Formula, Space group, Case, Theory, Result, measured
Ca2Sn3O8, "R-3m, rhombohedral", -, HSE06, calculated minimum direct band gap 4.32 eV; calculated electronic band gap E_g with SOC included 4.17 eV, -
Mg2ScAsSe2, P3m1, -, HSE06, calculated minimum direct band gap 2.44 eV, -
SnTaS2, "P63/mmc, hexagonal", -, "Meep, on r2SCAN+rVV10", image contrast of the mask's dense lines 94.8 %; reticle-induced offset in best focus between two pitches 6.1 nm, -
Ag2BiNi3O8, "P4332, cubic", -, r2SCAN+U, mass per unit volume 7.17 g cm⁻³; decomposition energy (negative if stable) 88 meV/atom; electronic DOS g(E_F) 0.44 per eV per atom, -
Nb2BC, "Cmcm, orthorhombic", spin-orbit: if heavy, anisotropic Eliashberg theory in r2SCAN, "anisotropic Eliashberg T_c (r2SCAN, with any spin-orbit correction) 7.4 K", -
NaCaTi2W2FeCo3As6, Pm, -, HSE06, calculated energy band gap 0.9 eV, -
HfTiO4, "C2/c, monoclinic", -, r2SCAN, net magnetization 0.0 μB per atom, -
Hf3O2S4, "C2/m, monoclinic", -, r2SCAN+rVV10, calculated minimum direct band gap 2.08 eV, -
MgHf3N, "Pm-3m, cubic", -, r2SCAN, heat of formation -0.7 eV/atom, -
defect chalcopyrite HgAl2Te4, -, -, r2SCAN+rVV10, mass per unit volume 5.65 g cm⁻³; decomposition energy (negative if stable) -28 meV/atom; cohesion energy 3.06 eV/atom, density = 5.7 g/cm³
NiAlSi, "P4/nmm, tetragonal", spin-orbit: if heavy, "phonons alone in r2SCAN, at 300 K", "ρ_ph(300 K) 9.22 micro-ohm cm; r2SCAN electron mean free path at room temperature, including any spin-orbit correction 11.6 nm", -
Si2BAsO8, "P-4, tetragonal", -, HSE06, calculated energy band gap 5.9 eV, -